HSE06+D3(BJ) run on C₁₈H₁₂Cl₄ in P1̄, No. 2 (remark: doubtful: the cell isn't fully relaxed) finished: atomic volume = 12 Å³ per atom
LDA run on AsAu₃Cd₂O₆ in C2/m, No. 12 (remark: doubtful: it includes the strain energy of another functional's geometry) finished: heat of formation = -0.9 eV per atom